Calculated properties

Calculations on the reaction Co(acac)* + H* → Co* + Hacac* on Co/Si-terminated CoSi2(110) (Hacac: acetylacetone (enol), acac: acetylacetonate) with optB88-vdW//rev-vdW-DF2 (remark: the same calculation in rev-vdW-DF2 missed its lab check; the saddle is only one stage's, and another may be higher; DFT didn't follow the whole path) yield an activation barrier with respect to the separately adsorbed reactants of 1.51 eV.
Calculations on B on Mg's site next to Ti on Mg's site in MgO (space group Fm-3m) (charge +2, spin 1/2, about C1 symmetry, nucleus: Ti with 6 O at 1.97 to 2.15 Å, part of the defect and with the most spin) with PBEsol on HSE06 geometries yield a net spin within the atom's Voronoi cell of 0.854 electrons.
Calculations on a shorted capacitor of wurtzite Al0.86B0.14N (0001) between WSi2(110) electrodes (8 cation planes thick, ordered alloy with zigzag chains of the rarer cation, tetragonal WSi2 strained to fit the film, single domain) with LDA on r2SCAN+rVV10 geometries (remark: the same calculation in r2SCAN+rVV10 missed its lab check; an interface reacted; includes any change in the interface's bonding) yield a change in electron Schottky barrier height on polarization reversal (P away from minus toward the electrode) of 0.48 eV.
With LC-ωPBE-D3(BJ)/SMD//B3LYP-D4, we obtain for the aqueous oxidation of the Si-H bond of Si(SiH3)3-H (a cluster model of silicon) by H2O2 (1 further explicit water, etchant at 1 mol/L, multistep oxidation) (remark: this method missed its lab check) a Gibbs energy of activation at 25 °C taken as the largest increase from the reactants or any preceding minimum of 177.8 kJ/mol and a base-10 logarithm of the per-bond Eyring rate in s⁻¹ at 25 °C and an etchant concentration of 1 mol L⁻¹ of -18.4.